First-principles data

[r2SCAN] β-ZrSi [Cmcm], (111) surface: surface energy = 1.60 J/m²
[r2SCAN] TbScO3 [Pnma]: density = 6.79 g/cm³, energy above competing phases = 4 meV/atom
[r2SCAN+U] TaV3O6 [R3, No. 146]: volume = 10.8 Å³ per atom
[r2SCAN+rVV10] Bi5Se8 [F-43m, No. 216]: formation energy = -0.30 eV per atom
[r2SCAN] SrRu2O6 [P-31m, No. 162], (10-11) slab: surface energy = 0.87 J/m²
[isotropic Eliashberg theory in PBEsol] praseodymium monosilicide (PrSi) [Pnma, No. 62]: superconducting temperature by isotropic Eliashberg theory = 0.3 K
[HSE06] GaSiO3 [P1]: theoretical band gap = 4.81 eV
[G₀W₀@r2SCAN] Ba3TaO6 [C2/m, No. 12]: narrowing of the bands at the Fermi level by G0W0 from r2SCAN = -3 %, occupied bandwidth by G0W0 from r2SCAN = 4.08 eV, quasiparticle weight Z at the Fermi level by G0W0 from r2SCAN = 0.454
[r2SCAN] Ta2V3Ge [P63/mmc], (11-22) surface: surface energy = 2.55 J/m²
[r2SCAN+rVV10] Ga4GeSb2Te [I-42m]: density = 5.49 g/cm³, energy above competing phases = 5 meV/atom, cohesive energy = 3.25 eV/atom
[r2SCANh] spinel tin(IV) nitride [Fd-3m, No. 227]: net magnetic moment = 0.00 μB per atom
[HSE06] La4In4O11 [P1, No. 1]: theoretical band gap = 2.05 eV